{"compound": "CuInP2S6-type monolayer of CuBiP2S6 in its polar form", "system": "the polar form is taken with its dipole pointing up, doped by two symmetric gates, carriers at 300 K, atoms held fixed", "method": "r²SCAN+rVV10", "remark": "not checked against measurements; rough if the carriers fill a light pocket", "Fermi level relative to the valence band maximum at a hole density of 10×10¹³ cm⁻² [meV]": -20, "Fermi level relative to the valence band maximum at a hole density of 3×10¹³ cm⁻² [meV]": 28, "Fermi level relative to the valence band maximum at a hole density of 1×10¹³ cm⁻² [meV]": 60, "height of the Fermi level above the bottom of the conduction band at 1×10¹³ electrons per square centimeter [meV]": 3, "height of the Fermi level above the bottom of the conduction band at 3×10¹³ electrons per square centimeter [meV]": 54}